orthorhombic Ca₃(BO₃)₂ in Pnnm, orthorhombic
functional: r2SCAN
ε∞: 2.87
ionic permittivity: 5.06
refr. index: 1.69
refractive index anisotropy (Δn): 0.020
sub-gap reflectivity R: 0.066
electronic polarisability: 12.5 Å³ per formula unit

C5H6BiCl4N in Cc
functional: r²SCAN and r²SCAN+rVV10
ε∞: 3.22
ionic permittivity: 4.01
refr. index: 1.79
refractive index anisotropy (Δn): 0.107
sub-gap reflectivity R: 0.081
electronic polarisability: 26.1 Å³ per formula unit